## a-HfSiO4/crystalline NbTiC2 interface, with 4.5 interfacial O atoms per nm²
r2SCAN with HSE06 band edges results
remark: a learned potential made the glass; doubtful
hole injection barrier: 4.548 eV

## a-Sc0.9Zr0.1O1.55/4H-SiC stack
r2SCAN with hybrid band edges results
remark: a learned potential made the glass
valence band discontinuity (barrier for holes): 1.978 eV

## a-Al2O3/PtTa interface
r2SCAN with HSE06 band edges results
remark: a learned potential made the glass; doubtful
hole injection barrier: 4.065 eV

## a-Al2O3/crystalline Ti3Mo interface
r2SCAN with HSE06 band edges results
remark: a learned potential made the glass; doubtful
hole injection barrier: 4.721 eV